Computed values

Crystal & Space group & Case & Method & Result \\
\hline
intermetallic Nb₃VAu₂ & C2/m, no. 12 & - & PET-OMAD-S (machine-learned potential) & K_0 175 GPa \\
intermetallic TiMnV₄Mo₂ & Pmmn, no. 59 & -2.4% biaxial strain parallel to (001) & r2SCAN & distance from titanium to the furthest atom in its first coordination sphere 3.109 Å; strain perpendicular to the (001) plane 2.880 % \\